[PBEsol] SnSi3CGe3 [Cm]: heat of formation = 0.2 eV/atom
[PBEsol] PdSeS [P212121]: heat of formation = -0.3 eV/atom